With DFT-r2SCAN, we obtain for MoRu2Al6 (Fmmm) a volume of 14.2 Å³ per atom.
With DFT-PBEsol, we obtain for the scandium tin nitride ScSn$_{2}$N$_{3}$ (P-3m1) a bulk modulus of 163 GPa.
With DFT (LDA), we obtain for the Mn-Pt-Cu compound Mn$_{2}$PtCu$_{8}$ (C2/m) (remark: not the ground state) a density of states within about 0.4 eV of the Fermi level of 0.513 states/eV per atom, a spin polarisation near the Fermi level of -35.36 % and a largest spin moment on one atom of 3.592 μB.
With DFT-PBEsol, we obtain for Heusler Co2MnGa (Fm-3m) (+3.6% biaxial strain in the (001) plane, other dimensions held) a density of states within about 0.2 eV of the Fermi level of 0.706 states/eV per atom, a mean Fermi velocity of 1.815 10⁵ m/s, a spin polarisation near the Fermi level of 53.08 %, a largest spin moment on one atom of 2.768 μB, an energy relative to the unstrained cell of 37.85 meV/atom and a mean in-plane stress, positive in tension of 13.81 GPa. In experiments on unstrained Co2MnGa (L21, Fm-3m), the ordered moment is 3 μB (for Mn).